According to optB88-vdW, a neutral Ar interstitial defect (Arᵢ) in Zr₃SnTe₈ (P6₃mc, #186) (pure-element reservoirs, 24-atom supercell) (remark: doubtful: it includes the strain energy of another functional's geometry) has a defect formation enthalpy ΔH_f of 1.58 eV.

At the HSE06 level, a neutral Bi-on-Te antisite in Y4GeBi2Te (P2/m) (32-atom cell, from the pure elements) (remark: doubtful: it includes the strain energy of another functional's geometry) shows a defect formation enthalpy ΔH_f of 1.43 eV.

At the r2SCAN level, a neutral Hf vacancy (site 3 of 3) in Hf3Zr2VN6 (P4mm) (48-atom cell, from the pure elements) (remark: not the ground state; doubtful) shows a defect formation enthalpy ΔH_f of 3.70 eV.

According to PBEsol, a neutral B interstitial defect (Bᵢ) in Ca₂Au₃Zn₄Sn (P4̄m2, #115) (pure-element reservoirs, 30-atom supercell) has a defect formation enthalpy ΔH_f of 2.02 eV.

According to vdW-DF2, a neutral Si vacancy (V_Si) (5-fold site) in BaFeSi₃ (I4mm, #107) (pure-element reservoirs, 25-atom supercell) (remark: doubtful: it includes the strain energy of another functional's geometry) has a defect formation enthalpy ΔH_f of -0.17 eV.

At the PBEsol level, a neutral Sn vacancy (V_Sn) (site 1 of 2) in MgIn₁₂Sn₃ (P4/mmm, #123) (pure-element reservoirs, 32-atom supercell) shows a defect formation enthalpy ΔH_f of 0.48 eV.

According to PET-OMat-S (machine-learned potential), a neutral Mn vacancy (V_Mn) in Mn₂RuC₆N₆ (P3̄1m, #162) (pure-element reservoirs, 30-atom supercell) has a defect formation enthalpy ΔH_f of 1.52 eV.

At the WC level, a neutral Cl vacancy (V_Cl) (site 2 of 2) in Rb₄HCl₂Br (P2/m, #10) (pure-element reservoirs, 32-atom supercell) (remark: doubtful: it includes the strain energy of another functional's geometry) shows a defect formation enthalpy ΔH_f of 5.07 eV.

At the PET-OMat-S (machine-learned potential) level, a neutral Te vacancy (next to 2 Hg and 2 Zn) in PbHgZn2Te4 (Pmm2) (32-atom cell, from the pure elements) shows a defect formation enthalpy ΔH_f of 1.66 eV.

At the PBEsol level, a neutral Zn self-interstitial (Znᵢ) in SrAu₁₀Zn₂ (P1̄, #2) (pure-element reservoirs, 26-atom supercell) shows a defect formation enthalpy ΔH_f of 0.75 eV.

According to PBEsol, a neutral Pd vacancy (V_Pd) (next to 2 Hf, 4 Pd and 6 Zn) in HfPd₆Zn₅ (Cmmm, #65) (pure-element reservoirs, 36-atom supercell) has a defect formation enthalpy ΔH_f of 2.09 eV.

According to HSE06, a neutral Zr vacancy (V_Zr) (17-fold site) in Zr₅Pb₃O (P6₃/mcm, #193) (pure-element reservoirs, 36-atom supercell) (remark: doubtful: it includes the strain energy of another functional's geometry) has a defect formation enthalpy ΔH_f of 1.25 eV.

According to SevenNet-0 (machine-learned potential), a neutral H interstitial defect (Hᵢ) in La₂Ir (P3̄m1, #164) (27-atom host supercell, La-rich regime) has a defect formation enthalpy ΔH_f of -0.68 eV.

At the PET-MAD-S 1.6+D3(BJ) (machine-learned potential) level, a neutral P-on-Sb antisite (next to 3 Al and 1 Ga) in GaAl2PSb2 (P3m1) (54-atom cell, from the pure elements) shows a defect formation enthalpy ΔH_f of -0.83 eV.

At the LDA level, a neutral Ru interstitial in ZrRuI6 (P31m) (24-atom cell, from the pure elements) (remark: doubtful: it includes the strain energy of another functional's geometry) shows a defect formation enthalpy ΔH_f of 2.42 eV.

At the HSE06 level, a neutral Bi-on-Y antisite (Bi_Y) in Y₂BiSbO₈ (Cmmm, #65) (pure-element reservoirs, 24-atom supercell) (remark: doubtful: it includes the strain energy of another functional's geometry) shows a defect formation enthalpy ΔH_f of 7.12 eV.

At the MACE-MPA-0 (machine-learned potential) level, a neutral N-on-C antisite (N_C) (site 1 of 2) in K₃ReC₄N₄O₂ (P1̄, #2) (pure-element reservoirs, 28-atom supercell) shows a defect formation enthalpy ΔH_f of 0.13 eV.

At the PET-OMat-S (machine-learned potential) level, a neutral Cl vacancy (V_Cl) in cubic RbMnCl₃ (pure-element reservoirs, 40-atom supercell) shows a defect formation enthalpy ΔH_f of 3.15 eV.

According to r2SCAN, a neutral Zn vacancy (next to 2 Ta and 10 Zn) in TaZn7 (Fm-3m) (32-atom cell, Ta-rich) (remark: doubtful) has a defect formation enthalpy ΔH_f of 0.10 eV.

At the PBEsol level, a neutral Mg-on-Ge antisite (Mg_Ge) (site 1 of 3) in Sr₂MgPd₃Ge₄ (P4̄m2, #115) (pure-element reservoirs, 30-atom supercell) shows a defect formation enthalpy ΔH_f of 0.01 eV.

According to HSE06, a neutral La-on-Ga antisite (La_Ga) (4-fold site) in La₂Ni₄InGa₃ (P4̄m2, #115) (pure-element reservoirs, 30-atom supercell) (remark: doubtful: it includes the strain energy of another functional's geometry) has a defect formation enthalpy ΔH_f of 1.16 eV.

At the r2SCAN level, a neutral Ca vacancy (V_Ca) in CaLa₂Zn (P4/mmm, #123) (pure-element reservoirs, 32-atom supercell) shows a defect formation enthalpy ΔH_f of 1.27 eV.

According to HSE06, a neutral Pd vacancy (V_Pd) in Ca₃Pd₂ (P4/mbm, #127) (30-atom host supercell, Ca-rich regime) (remark: doubtful: it includes the strain energy of another functional's geometry) has a defect formation enthalpy ΔH_f of 0.06 eV.

According to PET-OMat-S (machine-learned potential), a neutral N vacancy (V_N) (site 3 of 3) in YSc₃In₂N₆ (C2, #5) (pure-element reservoirs, 36-atom supercell) has a defect formation enthalpy ΔH_f of 2.49 eV.

According to BEEF-vdW, a neutral Rh vacancy (V_Rh) (site 1 of 2) in Rh₂Pt (Pnma, #62) (24-atom host supercell, Rh-rich regime) (remark: doubtful: it includes the strain energy of another functional's geometry) has a defect formation enthalpy ΔH_f of 1.01 eV.

At the PET-OMAD-S (machine-learned potential) level, a neutral Y vacancy (V_Y) in CaYPd₆ (P4/mmm, #123) (pure-element reservoirs, 32-atom supercell) shows a defect formation enthalpy ΔH_f of 5.50 eV.

According to mBEEF, a neutral Sb-on-P antisite (site 1 of 3) in In4P3Sb (P1) (32-atom cell, from the pure elements) (remark: doubtful: it includes the strain energy of another functional's geometry) has a defect formation enthalpy ΔH_f of 0.31 eV.

According to r²SCAN+D3(BJ)-ATM, a neutral Cl vacancy (1-fold site) in K2NbCl6 (P4/mnc) (36-atom cell, from the pure elements) (remark: doubtful: it includes the strain energy of another functional's geometry) has a defect formation enthalpy ΔH_f of 3.34 eV.

At the LDA level, a neutral Ca-on-Mg antisite in Ca4Mg3H14 (P-62m) (63-atom cell, from the pure elements) (remark: doubtful: it includes the strain energy of another functional's geometry) shows a defect formation enthalpy ΔH_f of -0.76 eV.

At the PET-OMAD-S (machine-learned potential) level, a neutral C vacancy (V_C) (site 2 of 6) in TiMoSiC₃ (P3m1, #156) (pure-element reservoirs, 48-atom supercell) shows a defect formation enthalpy ΔH_f of 0.03 eV.

At the HSE06 level, a neutral Ar interstitial in Sr3Ag8Sn (Cm) (36-atom cell, from the pure elements) (remark: doubtful: it includes the strain energy of another functional's geometry) shows a defect formation enthalpy ΔH_f of 3.56 eV.

At the PBEsol level, a neutral Ni-on-Pt antisite (Ni_Pt) (next to 12 Pt) in Pt₃Ni (P6̄m2, #187) (36-atom host supercell, Pt-rich regime) shows a defect formation enthalpy ΔH_f of -0.19 eV.